clean monoclinic HfO2(-111) slab, surface Hf atom (bonded to 6 O, and to N of the adsorbate; 0.9 Å below the adsorbate-free surface's top heavy atom; one of 3 alike) beside the adsorbed product of the step Hf(NMe2)4 → Hf(NMe2)3* + NMe2*, coverage 0.76 per nm² | r2SCAN ΔSCF on r2SCAN+rVV10 geometries (remark: its lab check passed, but had no case like this; the product may have lower forms; less sure for a transition metal in a compound) | core-level Hf 4f7/2 binding-energy shift (relative to the substrate's own line) -0.04 eV | initial-state part of the Hf 4f7/2 shift (relative to the substrate's own line) -0.02 eV | final-state (screening) part of the Hf 4f7/2 shift (relative to the substrate's own line) -0.02 eV